Compound  Space group  Case  Functional  Remark  Result
Cs1 N2 V1  Fd-3m  neutral vacant vanadium site (Va_V), 32-atom cell  GGA-PBEsol  doubtful  net μ_spin per cell 0.332 μB; maximum site-projected spin moment 0.037 μB
LiNbO3  Pm  Hf substituting for Nb, 1 in 6  TM  -  net μ_spin per cell 1 μB; maximum site-projected spin moment 0.606 μB
Co2 Nb1  Fd-3m  Cr incorporated on the Nb sublattice (CrNb), 1 in 8  r2SCAN meta-GGA  doubtful  net μ_spin per cell 29.26 μB
wolframite-type ScTaO4  P2/c  Se substituting for Ta, 1 in 4  r2SCAN meta-GGA  -  net μ_spin per cell 1 μB; maximum site-projected spin moment 0.151 μB